DFT results

According to PBE, La4PdNiO8 (space group C2/m) (under 4.5 GPa) (remark: not the ground state) has a magnetic moment per atom of 0.09 μB per atom.

At the r2SCAN level, Re2Co4TlGa (space group R-3m) (using the Mn2Co4TlGa cell parameters) shows a magnetic moment per atom of 1.00 μB per atom.

At the PBE level, IrCo2 (space group C2/c) (biaxially strained by -2.25% in the (001) plane, cell otherwise fixed) (remark: doubtful) shows a magnetic moment per atom of 0.99 μB per atom.

At the PBEsol level, Cr2VAs2I2 (space group C2/m) (uniaxial [001] strain of +2.4%, laterally clamped) shows a magnetic moment per atom of 1.28 μB per atom.

At the PBEsol level, Y2Ti2O3S3 (space group P-4m2) (under 5 GPa) shows a magnetic moment per atom of 0.07 μB per atom.

At the r2SCAN level, Rb2NaCrF6 (space group Fm-3m) shows a magnetic moment per atom of 0.30 μB per atom.

At the WC level, a 2D sheet of VSnS4 (in-plane ε_xx = ε_yy = +2%) shows a magnetic moment per atom of 0.11 μB per atom.

According to r2SCAN, CuCr2S2Te2 (space group Cm) has a magnetic moment per atom of 0.76 μB per atom.

At the PBE level, Ca2NiGaGe2 (space group Pnnm) shows a magnetic moment per atom of 0.00 μB per atom.

At the PBEsol level, a 2D sheet of Zr2MoTiSe8 shows a magnetic moment per atom of 0.07 μB per atom.

According to PBE, VNiSi (space group Pnma) has a magnetic moment per atom of 0.00 μB per atom.

At the LDA level, YFe2B2 (space group I4/mmm) (-1.5% biaxial strain in the (100) plane) shows a magnetic moment per atom of 0.26 μB per atom.

According to PBEsol, Fe2Ni3Ag3 (space group P4mm) has a magnetic moment per atom of 1.04 μB per atom.

According to PBE, Cu3Au-type Ni3Pt has a magnetic moment per atom of 0.64 μB per atom. In experiments on it, the saturation moment per atom is 0.415 μB (Cu3Au type, 0 K, ordered state).

At the r2SCAN level, CdNi2F8 (space group I422) shows a magnetic moment per atom of 0.18 μB per atom.

According to PBEsol, GdLuO3 (space group P3m1) has a magnetic moment per atom of 1.40 μB per atom.

According to PBEsol, Mn2NiNbO6 (space group R3) (remark: not the ground state) has a magnetic moment per atom of 0.90 μB per atom.

At the PBE level, Sr2CoVO6 (space group P4/mmm) (at 4 GPa) shows a magnetic moment per atom of 0.18 μB per atom.

At the PBEsol level, TaNbCo4 (space group F-43m) (+1% uniaxial strain along [001]) shows a magnetic moment per atom of 0.13 μB per atom.

At the LDA level, ScFe6Ga6 (space group Immm) shows a magnetic moment per atom of 0.72 μB per atom.

At the r2SCAN level, body-centered cubic nickel shows a magnetic moment per atom of 0.64 μB per atom. As measured, Ni (bcc, Im-3m) has a saturation moment per atom of 0.52 μB (film, grown on GaAs(100), thickness up to 3.5 nm).

At the vdW-DF-C09 level, ordered Mg0.5Cd0.5CuO2 (space group R3m) shows a magnetic moment per atom of 0.00 μB per atom.

At the PBE+U level, Cd2CoWO6 (space group P21/c) shows a magnetic moment per atom of 0.30 μB per atom.

At the RPBE level, CuAu-I-type PtMn (shear strain of +4.5% between the [100] and [001] directions) shows a magnetic moment per atom of 0.00 μB per atom.